{"formula": "triclinic C18H32CuN2O16", "sg": "#2", "xc": "r²SCAN+rVV10", "zz component of the N electric-field-gradient tensor in its principal axis system [×10²¹ V/m²]": 2.70, "N-site field-gradient asymmetry parameter": 0.37, "magnitude of CQ(N) [MHz]": 1.33, "highest nuclear quadrupole resonance frequency of nitrogen [MHz]": 1.12, "zz component of the Cu electric-field-gradient tensor in its principal axis system [×10²¹ V/m²]": -17.3, "Cu-site field-gradient asymmetry parameter": 0.06}
{"formula": "La2GaGe6", "sg": "C2/m", "xc": "DFT-r2SCAN", "number of electrons in occupied 4p states per Ga atom": 1.9, "centroid of the occupied Ga 4p PDOS (EF = 0) [eV]": -4.59, "number of electrons in occupied 4s states per Ge atom": 1.4, "centroid of the occupied Ge 4s PDOS (EF = 0) [eV]": -8.70, "number of electrons in occupied 4p states per Ge atom": 2.6, "centroid of the occupied Ge 4p PDOS (EF = 0) [eV]": -3.31}
{"formula": "Zr3Ti3CoAs2", "sg": "P-62m", "xc": "DFT-r2SCAN", "elastic stiffness C11 [GPa]": 235, "elastic stiffness C12 [GPa]": 89.0, "elastic stiffness C13 [GPa]": 111, "elastic stiffness C33 [GPa]": 195, "elastic stiffness C44 [GPa]": 106}
{"formula": "orthorhombic Y2AcS4", "sg": "#63", "xc": "DFT-r2SCAN", "N(EF) [per eV per atom]": 0.26}
{"formula": "monoclinic C2H8Cl2CuN4", "sg": "#15", "xc": "r²SCAN+rVV10", "hydrostatic pressure coefficient of the energy gap [meV/GPa]": -19.8, "calculated band-gap deformation potential dE_g/d ln V [eV]": 0.31, "calculated logarithmic volume derivative of the minimum direct bandgap [eV]": 0.25, "d ln μ/d ln V of the magnetic moment μ": 0.00, "incompressibility K [GPa]": 15.8}
{"formula": "tetragonal YPd5Ag2", "sg": "#139", "xc": "DFT-r2SCAN", "interband ε2 at 0.5 eV": 23, "interband ε2 at 0.75 eV": 40, "interband ε2 at 1 eV": 49, "interband ε2 at 1.25 eV": 29, "interband ε2 at 1.5 eV": 25, "interband ε2 at 2 eV": 21}
{"formula": "Zn3In4", "sg": "P6/mmm", "xc": "DFT-r2SCAN", "zz component of the Zn electric-field-gradient tensor in its principal axis system [×10²¹ V/m²]": 6.13, "Zn-site field-gradient asymmetry parameter": 0.82, "magnitude of CQ(Zn) [MHz]": 18.1, "highest nuclear quadrupole resonance frequency of zinc [MHz]": 4.93}
{"formula": "orthorhombic Zr2NbC3", "sg": "#62", "xc": "DFT-r2SCAN", "CIELAB lightness L*": 68, "CIE 1976 a* coordinate": -2, "b* (CIELAB color)": -3, "C* (CIELAB color)": 4}
{"formula": "TlTaSe3", "sg": "Pnma", "xc": "r²SCAN+rVV10", "electron effective mass m* [m_e]": 0.61}
{"formula": "trigonal LiScSnF6", "sg": "#149", "xc": "DFT-r2SCAN", "n-type DOS effective mass [m_e]": 2.7, "effective density of states in the conduction band at 300 K [per cm³]": 1.1e+20, "E_CB2 − E_CB1 [eV]": 0.25, "effective mass of a hole (m*h) [m_e]": 1.8, "hole DOS effective mass [m_e]": 2.4, "effective density of states in the valence band at 300 K [per cm³]": 9.1e+19}
{"formula": "orthorhombic CoV2O6·2H2O", "sg": "#62", "xc": "r²SCAN+U shifted to the HSE06 gap", "long-wavelength refractive index": 1.92, "high-frequency dielectric constant": 3.68, "index of refraction at 589 nm": 2.00, "optical birefringence (λ → ∞)": 0.235, "optical birefringence at 589 nm": 0.273, "Abbe number Vd": 15}
{"formula": "tetragonal FrLiS", "sg": "#129", "xc": "r²SCAN+rVV10", "electron effective mass m* [m_e]": 0.41}
{"formula": "BaAuZn", "sg": "P-6m2", "xc": "DFT-r2SCAN", "zz component of the Ba electric-field-gradient tensor in its principal axis system [×10²¹ V/m²]": -6.41, "Ba-site field-gradient asymmetry parameter": 0.00, "magnitude of CQ(Ba) [MHz]": 36.6, "highest nuclear quadrupole resonance frequency of barium [MHz]": 18.3, "zz component of the Zn electric-field-gradient tensor in its principal axis system [×10²¹ V/m²]": 7.52, "Zn-site field-gradient asymmetry parameter": 0.00}
{"formula": "L10 NiCu", "sg": "P4/mmm", "xc": "DFT-r2SCAN", "formation energy per atom [eV atom⁻¹]": 0.08}
{"formula": "KTi6S8", "sg": "P-3", "xc": "DFT-r2SCAN", "first-neighbor distance r(Ti–S) [angstrom]": 2.44, "first-neighbor distance r(K–S) [angstrom]": 3.28}
{"formula": "orthorhombic Sc6PdSe2", "sg": "#62", "xc": "DFT-r2SCAN", "first-neighbor distance r(Sc–Pd) [angstrom]": 2.70, "first-neighbor distance r(Sc–Se) [angstrom]": 2.72}
{"formula": "Ba3GdScS6", "sg": "R-3c", "xc": "r²SCAN+rVV10 shifted to the HSE06 gap", "direct absorption onset at α = 1 μm⁻¹ [eV]": 2.94, "calculated onset–gap separation (E_onset − E_gap) [eV]": 0.08, "direct absorption onset at α = 10 μm⁻¹ [eV]": 3.24, "direct absorption coefficient at 589 nm [per μm]": 0.00, "limiting efficiency of a 0.5-micrometre-thick solar cell based on the direct absorption spectrum [%]": 5.1}
{"formula": "tetragonal SrNiGeSi2", "sg": "#107", "xc": "DFT-r2SCAN", "zz component of the Sr electric-field-gradient tensor in its principal axis system [×10²¹ V/m²]": 1.57, "Sr-site field-gradient asymmetry parameter": 0.00, "magnitude of CQ(Sr) [MHz]": 11.5, "highest nuclear quadrupole resonance frequency of strontium [MHz]": 1.92, "zz component of the Ni electric-field-gradient tensor in its principal axis system [×10²¹ V/m²]": -1.33, "Ni-site field-gradient asymmetry parameter": 0.00}
{"formula": "Ba2Au6ZnSi", "sg": "Fm-3m", "xc": "DFT-r2SCAN", "number of electrons in occupied 5p states per Ba atom": 6.0, "centroid of the occupied Ba 5p PDOS (EF = 0) [eV]": -14.04, "number of electrons in occupied 5d states per Au atom": 9.8, "centroid of the occupied Au 5d PDOS (EF = 0) [eV]": -4.47, "number of electrons in occupied 3d states per Zn atom": 9.9, "centroid of the occupied Zn 3d PDOS (EF = 0) [eV]": -7.65}
{"formula": "babingtonite (Ca2Fe2Si5O14(OH))", "xc": "r²SCAN+U", "hydrostatic pressure coefficient of the energy gap [meV/GPa]": -15.2, "calculated band-gap deformation potential dE_g/d ln V [eV]": 1.49, "calculated logarithmic volume derivative of the minimum direct bandgap [eV]": 1.50, "d ln μ/d ln V of the magnetic moment μ": 0.02, "incompressibility K [GPa]": 97.9}
{"formula": "triclinic CaCo2Mn4O12", "sg": "#1", "xc": "r²SCAN+U+rVV10", "electron effective mass m* [m_e]": 2.20}
{"formula": "monoclinic K3Pr2DyTe6", "sg": "#12", "xc": "r²SCAN+rVV10", "number of electrons in occupied 3p states per K atom": 6.0, "occupied K 3p band center relative to the valence band maximum [eV]": -13.66, "number of electrons in occupied 5d states per Pr atom": 1.9, "number of electrons in occupied 5d states per Dy atom": 1.8, "number of electrons in occupied 5s states per Te atom": 1.7, "occupied Te 5s band center relative to the valence band maximum [eV]": -9.99}
{"formula": "tetragonal Rb2Au2TiS4", "sg": "#132", "xc": "r²SCAN+rVV10", "zz component of the Rb electric-field-gradient tensor in its principal axis system [×10²¹ V/m²]": -1.68, "Rb-site field-gradient asymmetry parameter": 0.32, "magnitude of CQ(Rb) [MHz]": 5.41, "highest nuclear quadrupole resonance frequency of rubidium [MHz]": 2.75, "zz component of the Ti electric-field-gradient tensor in its principal axis system [×10²¹ V/m²]": -1.04, "Ti-site field-gradient asymmetry parameter": 0.00}
{"formula": "tetragonal Y2PdZn4Ga3", "sg": "#115", "xc": "DFT-r2SCAN", "absorption cross section per particle volume (C_abs/V) for a small sphere immersed in water, 400 to 700 nm [μm²/μm³]": 18, "absorption cross section per particle volume (C_abs/V) for a small sphere immersed in water, 700 to 1350 nm [μm²/μm³]": 5.6}